Computed values

amorphous indium gallium zinc oxide with an atomic ratio of In:Ga:Zn = 4:1:1, O atom (bonded to 2 In and 1 Ga at 1.94 to 2.13 Å), defect-free, quenched sample 5 by r2SCAN with semicore states (remark: such values missed their lab check; a learned potential made the glass) -> ¹⁷O NMR quadrupolar coupling parameter C_Q 5.85 MHz
Si(100)-(2×1), with one H on each dimer atom, etch step I(g) → I (on its neighbour Si and a further Si), with the surface's Si-Si parted (the first reaction of I• near the Si-Si back bond of (*Si)2(*SiH)SiI), 1.18 nm² cell by r2SCAN+rVV10 (remark: the saddle may be that of another motion) -> Si-I separation at the saddle point (bond formed in the reaction) 2.91 Å, lower bound on the barrier's imaginary frequency along the reaction coordinate at the transition state 42 cm-1
P3̅m1 HfS₂ with Re at 6.2×10²⁰ cm⁻³ on 4.17% of Hf sites, bulk layered crystal, periodic array of neutral dopants, at the undoped r2SCAN+rVV10 lattice, no spin-orbit coupling by TASK on r2SCAN+rVV10 geometries (remark: not checked against measurements; other states lie between the host-like edges) -> calculated doping-induced change in the separation of the host-like conduction and valence band edges -0.042 eV
bond scission in SiBr₂* yielding SiBr* + Br* on Si-terminated NbSi₂(101̄2) after adsorption of an additional 15.6 Si atoms nm⁻², 1.53 nm² cell by harmonic transition-state theory on RPBE//rev-vdW-DF2 (remark: the surface itself rearranges; the layer rearranges into a lower form than its reference; an adsorbed state may be short-lived; the layer has a lower arrangement that the search missed; the layer is metastable) -> log10 kb (s⁻¹ per site, unit coverages) at 300 °C 5.0
SiCl₄ adsorbed on the C₆H₆-precovered, Si-terminated C54-TiSi₂(111) surface (1.7 C₆H₆/nm²), 1.82 nm² cell by rev-vdW-DF2 -> longest chlorine-silicon bond length in the adsorbate 2.04 Å
amorphous Ga-Zn mixed oxide with a molar Ga-to-Zn ratio of 1:2, O atom (bonded to 2 Ga and 1 Zn; to 2 Ga and 2 Zn without the defect; 3.10 Å from the defect) at interstitial H (charge -1; as a hydroxyl; nearest metals Ga at 2.5 Å, Zn at 2.6 Å, Zn at 2.7 Å, Zn at 2.8 Å and Ga at 2.8 Å) by LAK on r2SCAN geometries (remark: such values missed their lab check; a learned potential made the glass; metals trap two of the electrons, and in HSE06 such forms are almost never as stable as charge +1; the sign means little, as η is near 1) -> ¹⁷O NMR quadrupolar coupling parameter C_Q -3.26 MHz
protonolysis reaction RhCl(CO)₂ + CH₃C(O)OH → Rh(CH₃C(O)O)(CO)₂ + HCl in the gas phase by ωB97X-D3(BJ) -> entropy change from separated reactants to the transition state on the singlet potential energy surface at 298 K and 1 bar -179.0 J/(mol K), ZPVE term in the enthalpy barrier for the singlet channel with respect to infinitely separated reactants -7.4 kJ mol⁻¹
amorphous In-Zn mixed oxide with a molar In-to-Zn ratio of 1:3, O atom (bonded to 4 Zn; 3.44 Å from the defect) at an O vacancy (charge +2; the missing O was bonded to 4 Zn; nearest metals Zn at 2.2 Å, Zn at 2.4 Å, Zn at 2.5 Å, Zn at 2.8 Å and Zn at 3.5 Å) by DFT-r2SCAN (remark: such values missed their lab check; a learned potential made the glass) -> ¹⁷O NMR quadrupolar coupling parameter C_Q -1.40 MHz, electric field gradient asymmetry parameter 0.69
sapphire (aluminum(III) oxide), Ca_Al–Vac_O pair, charge 0, spin 1/2, about C1 symmetry, nucleus: Ca with 5 O at 2.09 to 2.44 Å, part of the defect, 3.03 Å from the atom with the most spin by DFT-HSE06 (remark: the isotropic part lacks core polarization) -> isotropic hyperfine coupling constant a_iso of ⁴³Ca -77.8 MHz, anisotropic ⁴³Ca hyperfine constant b (A∥ = a + 2b) -7.29 MHz
bare m-ZrO₂(1̄11) surface, Cl atom (bonded to 2 Zr of the surface) of reacted GeCl4 (split into Cl3Ge (on O and Zr) and Cl (on Zr)), coverage 0.75 per nm² by PBEsol ΔSCF on r2SCAN+rVV10 geometries (remark: not checked against measurements; other products may be lower) -> chemical shift ΔEb of the chlorine 2p3/2 binding energy relative to chlorine bonded to germanium in GeCl₄ vapour -3.15 eV
clean Ru(0001), band of the umbrella of CH3 bonded to Pt (the higher in wavenumber of 2 such; one mode per cell) at the reacting site after the step Pt(MeCp)Me3 → C9H15Pt* + H* (Pt(MeCp)Me3 dissociates at a C-H bond of the ring's methyl), 1.0 nm² cell by r2SCAN+rVV10 (remark: such values missed their lab check in r2SCAN+rVV10; the product may have lower forms) -> harmonic frequency 1281 cm-1, harmonic vibrational frequency upon H-to-D isotopic substitution 981 cm-1
amorphous In-Ga oxide (In:Ga = 3:1), O atom (bonded to 4 In; 2.76 Å from the defect) (the higher in coupling of 2 such) at an O vacancy holding one H (charge +1; as H on metal; the missing O was bonded to 4 In; nearest metals In at 2.0 Å, In at 2.2 Å, In at 2.4 Å, In at 2.6 Å and In at 3.3 Å) by DFT-r2SCAN (remark: such values missed their lab check; a learned potential made the glass) -> ¹⁷O NMR quadrupolar coupling parameter C_Q 3.63 MHz, electric field gradient asymmetry parameter 0.26